an O vacancy near the interface of amorphous HfO2 on amorphous SiO2 (model 2), 0.6 Å into the amorphous SiO2 from interface 1, total charge 0, reaction: the O vacancy + H2 → 2 H on its cations
functional: r²SCAN+rVV10 + transition-state theory with a kT/h prefactor
remark: one path at one site in one model; the bonds that change differ from those named; not checked against measurements
base-10 logarithm of the zero-point-corrected forward rate in s⁻¹ at 125 °C: -15.3
base-10 logarithm of the zero-point-corrected forward rate in s⁻¹ at 400 °C: -3.5
log10 of the ZPE-corrected reverse rate constant in s⁻¹ at 125 °C: -18.5
log10 of the ZPE-corrected reverse rate constant in s⁻¹ at 400 °C: -5.5

a regular Si-O bond near the interface of SiO2 on Si(001), 0.7 Å into the amorphous SiO2 from interface 1, total charge 0, reaction: among the atoms of Si-O + HCl, a step that breaks Cl-H and forms Si-Cl and O-H
functional: r²SCAN+rVV10 + transition-state theory with a kT/h prefactor
remark: one path at one site in one model; a more direct path may be much lower; not checked against measurements
base-10 logarithm of the zero-point-corrected forward rate in s⁻¹ at 125 °C: -8.5
base-10 logarithm of the zero-point-corrected forward rate in s⁻¹ at 400 °C: 0.5
log10 of the ZPE-corrected reverse rate constant in s⁻¹ at 125 °C: 10.9
log10 of the ZPE-corrected reverse rate constant in s⁻¹ at 400 °C: 12.0

silicon dangling bond with two Si neighbors and one O neighbor, near the interface between Si(001) and Al2O3, 0.6 Å into the Si from interface 2, the lower (001) face of Si against Al2O3, total charge 0, reaction: Si-F + H2O → Si-OH + HF
functional: HSE06 + transition-state theory with a kT/h prefactor
remark: one path at one site in one model; an end point may not be fully relaxed; not checked against measurements
base-10 logarithm of the zero-point-corrected forward rate in s⁻¹ at 125 °C: -11.5
base-10 logarithm of the zero-point-corrected forward rate in s⁻¹ at 400 °C: -1.3

an O vacancy near the interface of amorphous La2O3 on amorphous HfO2, 1.3 Å into the amorphous HfO2 from interface 1, total charge +1, reaction: H in the O vacancy → the vacancy + H on a nearby anion
functional: HSE06 + transition-state theory with a kT/h prefactor
remark: one path at one site in one model; not checked against measurements
base-10 logarithm of the zero-point-corrected forward rate in s⁻¹ at 125 °C: -18.8
base-10 logarithm of the zero-point-corrected forward rate in s⁻¹ at 400 °C: -5.6

an O vacancy near the interface of HfO2/SiO2 on Si(110), 2.0 Å into the amorphous SiO2 from interface 3, the second interface of SiO2 with HfO2, total charge +1, reaction: H in the O vacancy → the vacancy + H on a nearby anion
functional: HSE06 + transition-state theory with a kT/h prefactor
remark: one path at one site in one model; not checked against measurements
base-10 logarithm of the zero-point-corrected forward rate in s⁻¹ at 125 °C: -20.7
base-10 logarithm of the zero-point-corrected forward rate in s⁻¹ at 400 °C: -6.7

a regular O atom near the interface of Si4O5N2 on Si(001), 0.5 Å into the amorphous Si4O5N2 from interface 2, total charge +1, reaction: H in a bond of the channel → H on the interface's O
functional: HSE06 + transition-state theory with a kT/h prefactor
remark: one path at one site in one model; not checked against measurements
base-10 logarithm of the zero-point-corrected forward rate in s⁻¹ at 125 °C: -5.5
base-10 logarithm of the zero-point-corrected forward rate in s⁻¹ at 400 °C: 2.2
log10 of the ZPE-corrected reverse rate constant in s⁻¹ at 125 °C: 1.5
log10 of the ZPE-corrected reverse rate constant in s⁻¹ at 400 °C: 6.4

near-interface Si dangling bond with three C back-bonds at SiO2 on both polar faces of 4H-SiC, in model 3, 0.6 Å into the 4H-SiC from interface 1, the Si face, (0001), of 4H-SiC against SiO2, total charge 0, reaction: Si• + HF → Si-F + H
functional: HISS + transition-state theory with a kT/h prefactor
remark: one path at one site in one model; the released atom ends up bonded, not free; not checked against measurements
base-10 logarithm of the zero-point-corrected forward rate in s⁻¹ at 125 °C: -1.0
base-10 logarithm of the zero-point-corrected forward rate in s⁻¹ at 400 °C: 4.9
log10 of the ZPE-corrected reverse rate constant in s⁻¹ at 125 °C: -38.4
log10 of the ZPE-corrected reverse rate constant in s⁻¹ at 400 °C: -17.2

Ge dangling bond back-bonded to three Ge atoms near the GeO2/Ge(110) interface, 0.9 Å into the Ge from interface 1, total charge 0, reaction: Ge• + H2 → Ge-H + H
functional: HISS + transition-state theory with a kT/h prefactor
remark: one path at one site in one model; the released atom ends up bonded, not free; may include a change elsewhere in the stack; not checked against measurements
base-10 logarithm of the zero-point-corrected forward rate in s⁻¹ at 125 °C: -0.8
base-10 logarithm of the zero-point-corrected forward rate in s⁻¹ at 400 °C: 5.0
log10 of the ZPE-corrected reverse rate constant in s⁻¹ at 125 °C: 0.7
log10 of the ZPE-corrected reverse rate constant in s⁻¹ at 400 °C: 5.9

threefold-coordinated N with a dangling bond (bonded to three Ga) near SiO2/GaN interfaces on polar GaN faces, 0.8 Å into the GaN from interface 2, the N face, (000-1), of GaN against SiO2, total charge 0, reaction: N-H + H′2 → N-H′ + HH′
functional: HSE06 + transition-state theory with a kT/h prefactor
remark: one path at one site in one model; not checked against measurements
base-10 logarithm of the zero-point-corrected forward rate in s⁻¹ at 125 °C: -15.3
base-10 logarithm of the zero-point-corrected forward rate in s⁻¹ at 400 °C: -3.6
log10 of the ZPE-corrected reverse rate constant in s⁻¹ at 125 °C: -15.3
log10 of the ZPE-corrected reverse rate constant in s⁻¹ at 400 °C: -3.5

an As dangling bond (backed by two Ga and one In) near the interface of Al2O3 on In0.5Ga0.5As(110), 1.1 Å into the In0.5Ga0.5As from interface 2, the lower (110) face of In0.5Ga0.5As against Al2O3, total charge 0, reaction: As-H → bare As + H in a nearby bond
functional: r²SCAN + transition-state theory with a kT/h prefactor
remark: one path at one site in one model; not checked against measurements
base-10 logarithm of the zero-point-corrected forward rate in s⁻¹ at 125 °C: 3.8
base-10 logarithm of the zero-point-corrected forward rate in s⁻¹ at 400 °C: 7.8

normal As-As bond close to the interface between Al2O3 and the As-terminated GaAs(001) surface, 1.5 Å into the GaAs from interface 2, the lower As-terminated (001) face of GaAs against Al2O3, total charge 0, reaction: As-As + H2O → As-OH + H-As
functional: HSE06 + transition-state theory with a kT/h prefactor
remark: one path at one site in one model; the molecule starts bonded to another atom; may include a change elsewhere in the stack; not checked against measurements
base-10 logarithm of the zero-point-corrected forward rate in s⁻¹ at 125 °C: -20.6
base-10 logarithm of the zero-point-corrected forward rate in s⁻¹ at 400 °C: -6.7